DFT results

[r²SCAN on HSE06 geometries] 2H-aluminum nitride, Mg–Zn complex (Mg_Al–Zn_Al), charge 0, spin 1, about Cs symmetry, nucleus: Al with 4 N at 1.84 to 1.92 Å, 3.84 Å from the atom with the most spin, mean of 2 alike (remark: the isotropic part lacks core polarization): isotropic component of the aluminum-27 hyperfine interaction = -10.8 MHz, axial part b of the aluminum-27 hyperfine interaction (A∥ = A_iso + 2b) = 0.39 MHz